Relaxed structures from a DFT study of a Ga vacancy near the interface of pseudomorphic Al0.5Ga0.5N on GaN(0001)

They can include metastable forms and reference structures, such as a clean host or a free molecule. Learned potentials proposed many of the starting structures, and made any amorphous part.

A periodic cell (Al40Ga119N160, charge +2, net moment 1 μB), relaxed in r2SCAN:
319
Lattice="12.7344 0 0 0 11.0283 0 0 0 25.6158" pbc="T T T"
N 0.023 1.833 0.731
N 3.209 1.825 0.653
N 6.386 1.832 0.705
N 9.565 1.829 0.684
N 1.61 4.586 0.682
N 4.8 4.584 0.71
N 7.966 4.583 0.672
N 11.161 4.59 0.737
N 0.014 7.343 0.685
N 3.203 7.346 0.724
N 6.378 7.344 0.685
N 9.566 7.344 0.737
N 1.611 10.103 0.723
N 4.79 10.111 0.656
N 7.975 10.105 0.725
N 11.157 10.099 0.69
Ga 1.621 0.915 1.349
Ga 4.788 0.91 1.338
Ga 11.156 0.908 1.348
Ga 3.198 3.66 1.334
Ga 9.558 3.666 1.347
Ga 1.603 6.423 1.346
Ga 7.965 6.42 1.348
Ga 0.012 9.18 1.347
Ga 3.208 9.19 1.347
Ga 6.372 9.184 1.339
Ga 7.979 0.916 1.356
Ga 0.024 3.672 1.363
Ga 6.387 3.668 1.356
Ga 4.795 6.425 1.354
Ga 11.164 6.431 1.366
Ga 9.57 9.187 1.362
N 1.606 0.917 3.3
N 4.784 0.915 3.292
N 7.967 0.917 3.304
N 11.148 0.915 3.301
N 0.011 3.674 3.31
N 3.193 3.668 3.29
N 6.377 3.671 3.304
N 9.555 3.671 3.3
N 1.599 6.428 3.299
N 4.785 6.426 3.303
N 7.963 6.425 3.301
N 11.152 6.43 3.313
N 0.007 9.185 3.3
N 3.197 9.187 3.299
N 6.371 9.185 3.294
N 9.558 9.187 3.31
Ga 0.009 1.833 3.935
Ga 3.195 1.835 3.939
Ga 6.374 1.833 3.94
Ga 9.558 1.835 3.943
Ga 1.603 4.59 3.939
Ga 4.782 4.588 3.938
Ga 7.966 4.59 3.945
Ga 11.148 4.59 3.94
Ga 0.009 7.349 3.942
Ga 3.192 7.348 3.934
Ga 6.374 7.348 3.94
Ga 9.555 7.347 3.941
Ga 1.601 10.105 3.933
Ga 4.784 10.107 3.938
Ga 7.963 10.105 3.937
Ga 11.151 10.106 3.941
N 0 1.835 5.892
N 3.186 1.837 5.896
N 6.367 1.838 5.897
N 9.549 1.838 5.9
N 1.594 4.592 5.895
N 4.777 4.592 5.896
N 7.957 4.593 5.901
N 11.14 4.593 5.897
N 6.368 7.35 5.898
N 9.548 7.35 5.898
N 0 7.351 5.896
N 3.186 7.35 5.892
N 1.592 10.107 5.89
N 4.776 10.11 5.894
N 7.958 10.11 5.895
N 11.142 10.108 5.895
Ga 1.59 0.917 6.523
Ga 4.777 0.918 6.53
Ga 7.956 0.918 6.531
Ga 11.142 0.917 6.526
Ga 3.185 3.676 6.529
Ga 6.366 3.675 6.534
Ga 9.548 3.676 6.533
Ga 12.733 3.674 6.524
Ga 1.591 6.433 6.523
Ga 4.774 6.43 6.529
Ga 7.958 6.431 6.533
Ga 11.141 6.432 6.527
Ga -0.001 9.19 6.525
Ga 3.182 9.19 6.523
Ga 6.367 9.189 6.525
Ga 9.549 9.19 6.527
N 1.581 0.92 8.484
N 4.771 0.922 8.493
N 7.947 0.922 8.497
N 11.133 0.92 8.485
N 3.179 3.68 8.492
N 6.359 3.677 8.502
N 9.538 3.679 8.496
N 12.724 3.676 8.486
N 1.582 6.436 8.481
N 4.768 6.431 8.495
N 7.951 6.43 8.498
N 11.133 6.435 8.489
N 3.175 9.192 8.483
N 6.36 9.191 8.483
N 9.542 9.193 8.488
N 12.724 9.193 8.484
Ga 3.172 1.838 9.107
Ga 6.357 1.842 9.129
Ga 9.544 1.839 9.114
Ga 12.722 1.838 9.114
Ga 1.58 4.599 9.106
Ga 4.768 4.595 9.127
Ga 7.949 4.595 9.13
Ga 11.133 4.598 9.114
Ga 3.17 7.354 9.109
Ga 6.36 7.357 9.113
Ga 9.543 7.356 9.117
Ga 12.726 7.356 9.111
Ga 1.58 10.11 9.111
Ga 4.768 10.107 9.109
Ga 7.949 10.108 9.115
Ga 11.134 10.112 9.116
N 3.163 1.839 11.067
N 6.348 1.848 11.113
N 9.538 1.842 11.076
N 12.71 1.84 11.079
N 1.573 4.603 11.066
N 4.765 4.595 11.113
N 7.939 4.596 11.116
N 11.123 4.601 11.081
N 3.162 7.355 11.072
N 6.356 7.364 11.076
N 9.535 7.361 11.084
N 12.719 7.359 11.073
N 1.57 10.111 11.074
N 4.763 10.108 11.071
N 7.941 10.112 11.08
N 11.126 10.116 11.08
Ga 1.568 0.92 11.694
Ga 4.742 0.912 11.695
Ga 7.954 0.917 11.696
Ga 11.122 0.921 11.718
Ga 3.149 3.672 11.69
Ga 6.352 3.679 11.734
Ga 9.546 3.671 11.71
Ga 12.717 3.68 11.693
Ga 1.57 6.438 11.703
Ga 11.129 6.442 11.699
Ga 4.759 6.456 11.684
Ga 7.944 6.452 11.706
Ga 3.163 9.196 11.693
Ga 6.353 9.2 11.716
Ga 9.534 9.201 11.709
Ga 12.714 9.194 11.71
N 4.783 6.484 13.648
N 1.591 0.941 13.651
N 4.701 0.889 13.665
N 7.978 0.934 13.659
N 11.078 0.911 13.698
N 0.005 3.698 13.653
N 3.108 3.659 13.664
N 9.515 3.655 13.69
N 1.536 6.422 13.677
N 7.916 6.441 13.683
N 11.151 6.463 13.663
N 3.185 9.215 13.65
N 6.324 9.188 13.695
N 9.554 9.227 13.678
N 12.676 9.182 13.684
N 6.373 3.698 13.825
Ga 6.332 1.739 14.23
Al 1.552 4.604 14.247
Al 8.006 4.641 14.218
Ga 4.668 4.651 14.199
Al 3.147 1.834 14.251
Al 9.521 1.837 14.286
Ga 12.708 1.843 14.267
Ga 11.136 4.609 14.265
Ga 3.147 7.373 14.263
Al 6.351 7.372 14.258
Ga 9.542 7.378 14.276
Al 12.714 7.365 14.256
Ga 1.565 10.118 14.268
Al 4.743 10.102 14.262
Ga 7.941 10.124 14.307
Al 11.122 10.12 14.268
N 3.111 1.828 16.137
Al 6.328 3.678 16.124
N 1.529 4.583 16.146
N 4.718 10.084 16.146
N 6.338 1.847 16.223
N 9.453 1.824 16.21
N 12.724 1.861 16.23
N 4.754 4.631 16.209
N 7.931 4.598 16.152
N 11.15 4.629 16.233
N 6.318 7.34 16.162
N 12.68 7.344 16.156
N 3.191 7.368 16.227
N 9.552 7.397 16.249
N 1.597 10.132 16.23
N 11.08 10.102 16.169
N 7.95 10.191 16.303
Al 1.564 0.925 16.792
Ga 11.104 0.92 16.805
Ga 3.134 3.659 16.761
Ga 9.542 3.679 16.788
Al 12.714 3.681 16.78
Ga 1.559 6.434 16.787
Al 4.757 6.447 16.769
Ga 7.932 6.45 16.787
Al 11.128 6.457 16.79
Al 3.164 9.198 16.789
Ga 6.324 9.204 16.807
Al 9.521 9.229 16.813
Ga 12.705 9.197 16.8
Ga 4.707 0.907 16.87
Al 7.868 0.992 16.884
N 4.574 0.797 18.726
N 1.564 0.944 18.685
N 3.106 3.644 18.729
N 0.016 3.688 18.678
N 4.808 6.43 18.676
N 11.16 6.475 18.691
N 3.183 9.165 18.682
N 9.535 9.261 18.712
N 11.067 0.905 18.766
N 9.561 3.666 18.755
N 1.536 6.399 18.755
N 7.916 6.394 18.756
N 6.315 9.149 18.767
N 12.676 9.178 18.761
N 7.853 1.089 18.928
Al 3.171 1.786 19.299
Ga 12.719 1.835 19.337
Al 1.534 4.585 19.324
Ga 11.201 4.63 19.338
Al 6.355 7.341 19.342
Ga 3.137 7.372 19.333
Ga 9.569 7.409 19.34
Al 12.723 7.365 19.331
Ga 1.587 10.12 19.318
Al 4.734 10.108 19.298
Al 11.124 10.118 19.344
Al 9.585 1.876 19.392
Ga 4.469 4.73 19.412
Al 8.235 4.71 19.439
Ga 7.89 10.117 19.394
N 6.957 2.056 19.611
N 6.641 1.846 21.007
N 3.17 1.813 21.199
N 1.577 4.563 21.212
N 7.974 4.589 21.232
N 6.348 7.315 21.223
N 12.714 7.325 21.22
N 4.759 10.052 21.2
N 11.124 10.082 21.232
N 9.592 1.82 21.256
N 0.06 1.853 21.293
N 4.841 4.583 21.254
N 11.2 4.614 21.293
N 3.232 7.343 21.285
N 9.599 7.362 21.292
N 1.64 10.116 21.281
N 8.014 10.091 21.323
Ga 4.789 0.878 21.73
Al 6.431 3.669 21.799
Al 1.62 0.905 21.86
Al 8.08 0.869 21.868
Ga 11.193 0.897 21.895
Ga 3.168 3.631 21.878
Al 0.029 3.667 21.878
Ga 9.604 3.655 21.914
Ga 1.591 6.417 21.874
Al 4.803 6.441 21.882
Al 11.171 6.434 21.879
Ga 7.968 6.457 21.9
Ga 0.012 9.178 21.871
Al 3.198 9.179 21.86
Ga 6.365 9.171 21.88
Al 9.588 9.176 21.888
N 1.656 0.93 23.748
N 4.795 0.903 23.718
N 8.022 0.933 23.739
N 6.43 3.667 23.685
N 3.241 9.2 23.747
N 11.138 0.889 23.837
N 3.173 3.65 23.81
N 0.058 3.69 23.762
N 9.543 3.651 23.838
N 1.576 6.404 23.821
N 4.833 6.434 23.754
N 7.942 6.403 23.831
N 11.196 6.447 23.764
N 6.353 9.154 23.822
N 9.61 9.199 23.77
N 12.721 9.162 23.822
Ga 0.037 1.833 24.407
Al 3.218 1.821 24.372
Ga 6.399 1.825 24.379
Al 9.577 1.825 24.415
Al 1.609 4.587 24.41
Ga 4.809 4.577 24.384
Al 7.973 4.578 24.399
Ga 11.177 4.596 24.416
Al 0.017 7.345 24.41
Ga 3.206 7.347 24.399
Al 6.38 7.34 24.416
Ga 9.579 7.346 24.416
Ga 1.619 10.103 24.395
Al 4.796 10.106 24.374
Ga 7.984 10.098 24.4
Al 11.164 10.096 24.417

A periodic cell (Al40Ga119N160, charge -3), relaxed in r2SCAN:
319
Lattice="12.7344 0 0 0 11.0283 0 0 0 25.6158" pbc="T T T"
N 0.004 1.841 0.735
N 3.176 1.841 0.686
N 6.371 1.84 0.668
N 9.559 1.842 0.692
N 1.589 4.596 0.687
N 4.771 4.601 0.735
N 7.967 4.6 0.691
N 11.149 4.599 0.734
N 6.366 7.349 0.685
N 0 7.353 0.687
N 3.184 7.354 0.732
N 9.557 7.354 0.733
N 1.594 10.111 0.731
N 4.774 10.1 0.685
N 7.963 10.103 0.734
N 11.144 10.109 0.687
Ga 1.601 0.924 1.339
Ga 4.787 0.925 1.286
Ga 7.95 0.93 1.303
Ga 11.139 0.918 1.329
Ga 0.007 3.679 1.341
Ga 3.18 3.673 1.324
Ga 6.373 3.662 1.302
Ga 9.548 3.675 1.327
Ga 1.588 6.431 1.328
Ga 4.782 6.436 1.338
Ga 7.955 6.431 1.326
Ga 11.149 6.437 1.341
Ga 3.191 9.195 1.338
Ga 6.363 9.187 1.322
Ga 9.556 9.195 1.34
Ga 12.731 9.19 1.328
N 1.594 0.919 3.304
N 4.776 0.919 3.276
N 7.96 0.922 3.285
N 11.143 0.917 3.298
N 0.003 3.678 3.306
N 3.18 3.676 3.295
N 6.37 3.676 3.285
N 9.551 3.676 3.297
N 1.59 6.432 3.297
N 4.778 6.436 3.303
N 7.958 6.434 3.296
N 11.146 6.435 3.305
N -0.001 9.189 3.297
N 3.185 9.191 3.303
N 6.366 9.189 3.294
N 9.555 9.191 3.304
Ga 0.001 1.838 3.924
Ga 3.19 1.837 3.917
Ga 6.367 1.838 3.907
Ga 9.548 1.837 3.918
Ga 1.595 4.595 3.928
Ga 4.779 4.592 3.913
Ga 7.956 4.594 3.917
Ga 11.142 4.595 3.925
Ga 0.002 7.353 3.929
Ga 3.184 7.352 3.923
Ga 6.369 7.354 3.926
Ga 9.55 7.352 3.924
Ga 1.592 10.109 3.924
Ga 4.778 10.115 3.916
Ga 7.958 10.114 3.913
Ga 11.144 10.11 3.928
N 0 1.838 5.886
N 3.185 1.837 5.882
N 6.367 1.838 5.875
N 9.551 1.837 5.882
N 1.592 4.596 5.888
N 4.776 4.594 5.879
N 7.959 4.595 5.882
N 11.143 4.595 5.887
N 0 7.352 5.889
N 3.183 7.352 5.885
N 6.367 7.352 5.886
N 9.551 7.352 5.886
N 1.591 10.109 5.886
N 4.775 10.11 5.881
N 7.959 10.11 5.879
N 11.143 10.109 5.889
Ga 1.593 0.919 6.518
Ga 4.777 0.919 6.514
Ga 7.957 0.919 6.514
Ga 11.142 0.92 6.519
Ga 0 3.676 6.521
Ga 3.185 3.675 6.516
Ga 6.366 3.674 6.514
Ga 9.549 3.675 6.516
Ga 1.592 6.434 6.522
Ga 4.775 6.431 6.517
Ga 7.959 6.432 6.517
Ga 11.142 6.433 6.521
Ga 0 9.191 6.522
Ga 3.184 9.191 6.518
Ga 6.367 9.192 6.515
Ga 9.549 9.191 6.518
N 1.591 0.918 8.475
N 4.774 0.918 8.469
N 7.957 0.918 8.471
N 11.142 0.918 8.473
N -0.001 3.675 8.476
N 3.183 3.675 8.471
N 6.366 3.675 8.47
N 9.55 3.676 8.471
N 1.59 6.433 8.475
N 4.773 6.432 8.473
N 7.959 6.433 8.471
N 11.142 6.433 8.477
N -0.001 9.19 8.476
N 3.182 9.19 8.475
N 6.366 9.19 8.47
N 9.549 9.19 8.475
Ga 3.185 1.837 9.114
Ga 6.365 1.837 9.114
Ga 9.55 1.837 9.113
Ga 12.732 1.836 9.118
Ga 1.592 4.595 9.116
Ga 4.774 4.593 9.116
Ga 7.958 4.595 9.113
Ga 11.14 4.594 9.118
Ga 0 7.353 9.119
Ga 3.182 7.351 9.118
Ga 6.367 7.352 9.112
Ga 9.548 7.351 9.118
Ga 1.59 10.108 9.119
Ga 4.776 10.11 9.114
Ga 7.956 10.108 9.117
Ga 11.142 10.109 9.116
N 3.184 1.837 11.059
N 6.363 1.835 11.061
N 9.551 1.837 11.059
N 12.73 1.836 11.068
N 1.591 4.596 11.062
N 4.771 4.592 11.064
N 7.959 4.596 11.058
N 11.14 4.594 11.067
N 3.179 7.35 11.068
N 9.547 7.35 11.068
N 0.001 7.354 11.067
N 6.368 7.351 11.057
N 1.587 10.107 11.069
N 4.776 10.109 11.059
N 7.955 10.106 11.065
N 11.144 10.109 11.063
Ga 1.593 0.919 11.713
Ga 4.774 0.917 11.724
Ga 7.956 0.919 11.712
Ga 11.138 0.917 11.723
Ga 0 3.676 11.713
Ga 3.18 3.673 11.72
Ga 6.366 3.673 11.711
Ga 9.547 3.674 11.717
Ga 1.589 6.431 11.725
Ga 4.776 6.432 11.711
Ga 7.954 6.431 11.722
Ga 11.141 6.433 11.715
Ga 3.185 9.191 11.713
Ga 6.363 9.186 11.722
Ga 9.55 9.191 11.713
Ga 12.73 9.19 11.727
N 7.988 0.936 13.645
N 6.397 3.692 13.644
N 4.806 6.451 13.648
N 1.621 0.936 13.652
N 4.742 0.898 13.669
N 11.11 0.899 13.673
N 0.029 3.694 13.653
N 3.147 3.656 13.667
N 9.52 3.658 13.664
N 1.558 6.415 13.679
N 7.926 6.415 13.672
N 11.172 6.452 13.656
N 3.212 9.207 13.652
N 6.332 9.166 13.668
N 9.583 9.207 13.651
N 12.701 9.173 13.682
Ga -0.001 1.837 14.297
Al 3.187 1.837 14.282
Ga 6.366 1.837 14.316
Al 9.544 1.838 14.274
Al 1.592 4.592 14.278
Ga 4.776 4.591 14.293
Al 7.956 4.591 14.274
Ga 11.139 4.593 14.294
Al 6.365 7.349 14.283
Ga 3.189 7.352 14.297
Ga 9.546 7.354 14.299
Al 12.732 7.352 14.28
Ga 1.596 10.112 14.298
Al 4.777 10.11 14.284
Ga 7.954 10.111 14.295
Al 11.136 10.111 14.283
N 3.143 1.825 16.148
N 9.521 1.829 16.142
N 7.937 4.574 16.141
N 4.745 10.076 16.149
N 0.026 1.856 16.237
N 6.397 1.854 16.235
N 1.552 4.578 16.16
N 4.791 4.609 16.218
N 11.174 4.615 16.237
N 6.333 7.318 16.165
N 12.7 7.337 16.165
N 3.212 7.366 16.237
N 9.58 7.369 16.239
N 1.622 10.129 16.242
N 7.98 10.113 16.219
N 11.104 10.095 16.167
Al 1.608 0.932 16.827
Ga 11.113 0.925 16.841
Al 0.004 3.679 16.817
Ga 3.182 3.662 16.825
Ga 9.529 3.664 16.826
Ga 1.585 6.427 16.823
Al 4.783 6.418 16.833
Ga 7.945 6.407 16.841
Al 11.143 6.437 16.819
Al 3.201 9.198 16.828
Ga 6.355 9.184 16.828
Al 9.541 9.201 16.834
Ga 12.722 9.194 16.828
Ga 4.785 0.92 16.907
Al 7.955 0.924 16.874
Al 6.373 3.67 16.873
N 4.555 0.787 18.737
N 8.171 0.839 18.651
N 1.587 0.951 18.709
N 0.033 3.702 18.705
N 6.408 3.902 18.65
N 11.188 6.447 18.706
N 4.784 6.473 18.714
N 3.19 9.169 18.711
N 9.607 9.185 18.712
N 11.14 0.913 18.787
N 3.138 3.659 18.772
N 9.528 3.663 18.775
N 1.546 6.405 18.776
N 7.958 6.442 18.788
N 6.33 9.156 18.774
N 12.701 9.173 18.779
Ga 0.004 1.846 19.349
Al 3.199 1.815 19.329
Al 9.511 1.817 19.337
Al 1.591 4.584 19.342
Ga 4.823 4.56 19.333
Al 7.924 4.578 19.337
Ga 11.142 4.593 19.342
Ga 3.184 7.346 19.346
Al 6.361 7.341 19.336
Ga 9.566 7.364 19.346
Al 12.729 7.35 19.341
Ga 1.611 10.128 19.332
Al 4.761 10.124 19.329
Al 11.126 10.118 19.337
Ga 7.95 10.163 19.331
N 3.131 1.822 21.237
N 9.527 1.821 21.247
N 1.552 4.575 21.241
N 7.934 4.583 21.247
N 6.332 7.326 21.241
N 12.699 7.333 21.24
N 4.733 10.068 21.237
N 11.109 10.092 21.24
N 0.031 1.862 21.32
N 4.796 4.619 21.315
N 11.177 4.615 21.313
N 3.205 7.366 21.318
N 9.592 7.37 21.318
N 1.621 10.13 21.308
N 7.993 10.114 21.314
N 6.398 1.855 21.631
Ga 4.795 0.927 21.795
Al 7.94 0.929 21.846
Al 6.369 3.655 21.846
Al 1.601 0.927 21.864
Ga 11.127 0.922 21.863
Al 0.004 3.679 21.869
Ga 3.187 3.663 21.855
Ga 9.531 3.666 21.86
Ga 1.584 6.424 21.865
Al 4.778 6.429 21.861
Ga 7.952 6.424 21.859
Al 11.147 6.434 21.869
Al 3.19 9.194 21.863
Ga 6.358 9.192 21.851
Al 9.549 9.195 21.862
Ga 12.726 9.191 21.858
N 1.621 0.94 23.772
N 4.7 0.875 23.842
N 8.05 0.91 23.791
N 11.122 0.899 23.839
N 0.037 3.699 23.775
N 3.147 3.658 23.836
N 9.52 3.658 23.84
N 6.405 3.76 23.791
N 1.555 6.411 23.837
N 7.933 6.427 23.837
N 4.806 6.466 23.771
N 11.184 6.452 23.774
N 3.211 9.205 23.771
N 6.333 9.171 23.834
N 9.599 9.205 23.771
N 12.702 9.169 23.833
Ga 6.372 1.841 24.203
Ga 0.008 1.84 24.383
Al 3.186 1.831 24.386
Al 9.557 1.833 24.396
Al 1.594 4.591 24.393
Ga 4.783 4.605 24.38
Al 7.958 4.605 24.395
Ga 11.146 4.595 24.383
Al 0 7.351 24.394
Ga 3.188 7.356 24.38
Al 6.366 7.356 24.387
Ga 9.559 7.358 24.381
Ga 1.599 10.114 24.38
Al 4.769 10.113 24.384
Ga 7.97 10.111 24.379
Al 11.143 10.11 24.391

A periodic cell (Al40Ga119N160, charge -2, net moment 1 μB), relaxed in r2SCAN:
319
Lattice="12.7344 0 0 0 11.0283 0 0 0 25.6158" pbc="T T T"
N 0.003 1.839 0.736
N 3.178 1.839 0.685
N 6.371 1.839 0.691
N 9.557 1.84 0.697
N 1.589 4.595 0.687
N 4.773 4.598 0.733
N 7.963 4.598 0.692
N 11.148 4.598 0.736
N 6.365 7.348 0.687
N 3.184 7.352 0.732
N 9.555 7.353 0.736
N 12.733 7.352 0.688
N 1.593 10.11 0.732
N 4.773 10.102 0.685
N 7.962 10.103 0.74
N 11.142 10.108 0.69
Ga 1.601 0.923 1.344
Ga 4.78 0.921 1.304
Ga 7.954 0.927 1.323
Ga 11.139 0.917 1.337
Ga 0.007 3.679 1.347
Ga 3.179 3.672 1.328
Ga 6.372 3.667 1.32
Ga 9.547 3.675 1.335
Ga 1.588 6.43 1.332
Ga 4.78 6.434 1.343
Ga 7.954 6.43 1.333
Ga 11.149 6.437 1.348
Ga 3.19 9.193 1.342
Ga 6.36 9.185 1.33
Ga 9.556 9.193 1.349
Ga 12.731 9.188 1.334
N 1.593 0.919 3.306
N 4.774 0.918 3.284
N 7.96 0.92 3.295
N 11.142 0.917 3.302
N 0.002 3.677 3.308
N 3.18 3.675 3.297
N 6.369 3.676 3.294
N 9.55 3.676 3.301
N 1.589 6.431 3.299
N 4.777 6.434 3.305
N 7.957 6.433 3.3
N 11.145 6.434 3.308
N 3.184 9.191 3.305
N 6.364 9.188 3.298
N 9.554 9.191 3.309
N 12.732 9.188 3.3
Ga 0 1.837 3.929
Ga 3.188 1.837 3.925
Ga 6.365 1.837 3.917
Ga 9.548 1.837 3.927
Ga 1.593 4.595 3.932
Ga 4.776 4.592 3.92
Ga 7.956 4.594 3.926
Ga 11.141 4.594 3.93
Ga 0.001 7.352 3.933
Ga 3.183 7.352 3.927
Ga 6.367 7.353 3.931
Ga 9.549 7.351 3.93
Ga 1.591 10.108 3.928
Ga 4.776 10.113 3.924
Ga 7.957 10.111 3.922
Ga 11.143 10.109 3.934
N 3.183 1.837 5.887
N 6.365 1.837 5.882
N 9.549 1.837 5.888
N 12.733 1.837 5.89
N 1.591 4.595 5.891
N 4.774 4.594 5.884
N 7.957 4.594 5.888
N 11.141 4.595 5.891
N -0.001 7.352 5.892
N 3.182 7.351 5.888
N 6.366 7.352 5.891
N 9.549 7.351 5.89
N 1.59 10.108 5.889
N 4.774 10.109 5.886
N 7.957 10.109 5.886
N 11.142 10.108 5.893
Ga 1.591 0.918 6.522
Ga 4.775 0.919 6.519
Ga 7.956 0.918 6.519
Ga 11.141 0.919 6.523
Ga 3.183 3.675 6.52
Ga 6.365 3.674 6.519
Ga 9.548 3.675 6.521
Ga 12.733 3.675 6.524
Ga 1.591 6.433 6.524
Ga 4.773 6.431 6.52
Ga 7.957 6.432 6.521
Ga 11.141 6.433 6.525
Ga -0.001 9.19 6.525
Ga 3.182 9.19 6.521
Ga 6.366 9.191 6.52
Ga 9.547 9.19 6.523
N 1.589 0.918 8.479
N 4.773 0.918 8.474
N 7.956 0.918 8.477
N 11.14 0.918 8.478
N 3.181 3.675 8.475
N 6.364 3.675 8.476
N 9.548 3.675 8.477
N 12.731 3.675 8.48
N 1.589 6.433 8.478
N 4.772 6.432 8.477
N 7.957 6.432 8.476
N 11.14 6.433 8.482
N 3.18 9.189 8.479
N 6.365 9.19 8.475
N 9.547 9.19 8.48
N 12.732 9.189 8.479
Ga 3.182 1.838 9.114
Ga 6.363 1.836 9.116
Ga 9.548 1.837 9.115
Ga 12.731 1.837 9.119
Ga 1.591 4.595 9.116
Ga 4.772 4.593 9.117
Ga 7.957 4.595 9.114
Ga 11.139 4.594 9.119
Ga 3.18 7.351 9.119
Ga 6.365 7.352 9.113
Ga 9.546 7.351 9.119
Ga 12.733 7.352 9.119
Ga 1.588 10.108 9.119
Ga 4.774 10.109 9.115
Ga 7.954 10.108 9.118
Ga 11.141 10.109 9.117
N 3.182 1.838 11.063
N 6.361 1.835 11.067
N 9.549 1.837 11.065
N 12.728 1.836 11.072
N 1.589 4.596 11.065
N 4.769 4.593 11.068
N 7.957 4.596 11.063
N 11.138 4.594 11.072
N 3.177 7.35 11.071
N 6.365 7.352 11.062
N 9.545 7.35 11.072
N 12.733 7.353 11.07
N 1.585 10.107 11.072
N 4.773 10.109 11.064
N 7.953 10.107 11.071
N 11.142 10.109 11.068
Ga 1.59 0.919 11.71
Ga 4.77 0.917 11.72
Ga 7.954 0.92 11.71
Ga 11.137 0.917 11.72
Ga 3.178 3.674 11.718
Ga 6.364 3.675 11.708
Ga 9.545 3.675 11.716
Ga 12.733 3.676 11.71
Ga 1.587 6.431 11.723
Ga 4.774 6.433 11.709
Ga 7.952 6.432 11.719
Ga 11.14 6.434 11.712
Ga 3.181 9.19 11.71
Ga 6.36 9.186 11.719
Ga 9.548 9.19 11.71
Ga 12.729 9.189 11.724
N 6.394 3.693 13.647
N 1.618 0.936 13.652
N 4.738 0.899 13.671
N 7.984 0.937 13.653
N 11.108 0.9 13.677
N 0.027 3.694 13.655
N 3.145 3.657 13.669
N 9.519 3.658 13.669
N 1.556 6.415 13.68
N 7.924 6.416 13.674
N 4.803 6.452 13.65
N 11.17 6.452 13.658
N 3.209 9.207 13.653
N 6.331 9.167 13.673
N 9.58 9.208 13.655
N 12.699 9.173 13.683
Ga -0.001 1.838 14.289
Al 3.181 1.838 14.276
Ga 6.356 1.84 14.299
Al 9.545 1.84 14.265
Al 1.59 4.593 14.274
Ga 4.772 4.593 14.287
Al 7.955 4.593 14.268
Ga 11.139 4.595 14.288
Al 6.362 7.348 14.278
Ga 3.185 7.352 14.291
Ga 9.545 7.352 14.291
Al 12.731 7.353 14.275
Ga 1.593 10.112 14.292
Al 4.772 10.109 14.277
Ga 7.952 10.108 14.281
Al 11.137 10.11 14.276
N 3.138 1.825 16.146
N 9.514 1.825 16.148
N 7.936 4.576 16.14
N 4.741 10.075 16.147
N 0.022 1.857 16.237
N 6.386 1.856 16.235
N 1.551 4.577 16.16
N 4.791 4.609 16.217
N 11.17 4.616 16.238
N 6.331 7.322 16.164
N 12.697 7.337 16.164
N 3.209 7.365 16.236
N 9.576 7.373 16.239
N 1.619 10.128 16.241
N 7.979 10.122 16.224
N 11.102 10.095 16.165
Al 1.603 0.929 16.821
Al 7.939 0.932 16.786
Ga 11.122 0.924 16.821
Al 0.002 3.681 16.813
Ga 3.179 3.662 16.82
Ga 9.53 3.675 16.818
Ga 1.583 6.426 16.819
Al 4.778 6.419 16.827
Ga 7.943 6.412 16.833
Al 11.142 6.441 16.812
Al 3.194 9.194 16.823
Ga 6.345 9.182 16.819
Al 9.542 9.199 16.816
Ga 12.723 9.192 16.822
Ga 4.764 0.914 16.892
Al 6.37 3.679 16.857
N 8.192 0.826 18.636
N 6.424 3.883 18.644
N 4.564 0.786 18.729
N 1.58 0.948 18.707
N 0.027 3.703 18.703
N 4.787 6.46 18.71
N 11.178 6.462 18.702
N 3.186 9.165 18.708
N 9.584 9.218 18.705
N 11.106 0.913 18.777
N 3.14 3.655 18.769
N 9.527 3.674 18.773
N 1.542 6.404 18.773
N 7.952 6.448 18.783
N 6.322 9.158 18.771
N 12.691 9.176 18.776
Al 3.2 1.814 19.331
Ga 0.001 1.85 19.348
Ga 4.825 4.548 19.333
Al 1.592 4.583 19.341
Al 7.928 4.592 19.34
Ga 11.148 4.609 19.345
Ga 3.183 7.339 19.346
Al 6.352 7.335 19.338
Ga 9.559 7.369 19.348
Al 12.729 7.353 19.341
Ga 1.607 10.123 19.334
Al 4.746 10.12 19.332
Al 11.128 10.119 19.343
Al 9.554 1.872 19.372
Ga 7.928 10.099 19.366
N 3.136 1.818 21.235
N 1.553 4.573 21.238
N 7.934 4.585 21.244
N 6.33 7.327 21.238
N 12.698 7.334 21.237
N 4.732 10.069 21.236
N 11.105 10.094 21.239
N 9.524 1.824 21.253
N 0.027 1.86 21.314
N 4.802 4.612 21.31
N 11.176 4.617 21.311
N 3.206 7.363 21.315
N 9.589 7.375 21.314
N 1.619 10.128 21.305
N 7.99 10.116 21.317
N 6.415 1.847 21.536
Ga 4.807 0.931 21.799
Al 6.373 3.643 21.842
Al 1.603 0.925 21.865
Al 7.94 0.931 21.873
Ga 11.132 0.919 21.876
Al 0.005 3.68 21.872
Ga 3.187 3.661 21.857
Ga 9.531 3.676 21.875
Ga 1.583 6.423 21.868
Al 4.778 6.423 21.863
Ga 7.948 6.426 21.865
Al 11.147 6.437 21.872
Al 3.188 9.192 21.866
Ga 6.347 9.187 21.865
Al 9.553 9.195 21.875
Ga 12.726 9.189 21.864
N 1.622 0.939 23.77
N 4.716 0.883 23.835
N 8.037 0.915 23.798
N 11.118 0.898 23.841
N 0.036 3.697 23.773
N 3.147 3.656 23.833
N 6.406 3.736 23.782
N 9.52 3.657 23.843
N 1.554 6.41 23.836
N 7.93 6.422 23.837
N 4.808 6.46 23.769
N 11.182 6.452 23.773
N 3.212 9.206 23.77
N 6.333 9.169 23.837
N 9.595 9.207 23.775
N 12.7 9.169 23.833
Ga 6.372 1.839 24.28
Ga 0.01 1.84 24.39
Al 3.188 1.83 24.387
Al 9.555 1.833 24.407
Al 1.594 4.59 24.397
Ga 4.784 4.599 24.382
Al 7.954 4.6 24.399
Ga 11.148 4.596 24.392
Al -0.001 7.35 24.399
Ga 3.188 7.354 24.384
Al 6.364 7.352 24.395
Ga 9.557 7.355 24.39
Ga 1.598 10.113 24.385
Al 4.769 10.114 24.388
Ga 7.967 10.108 24.393
Al 11.142 10.108 24.401
